Computed values

| Crystal | Symmetry | Method | Remark | Mixing enthalpy with respect to Pm-3m Co11Si5 and Pm-3m Co11Pb5 [meV atom⁻¹] |
|---|---|---|---|---|
| Co11Pb3Si2 | P4/mmm | SevenNet-0 (machine-learned potential) | doubtful: the cell and its end members may not have kept one structure | 35.15 |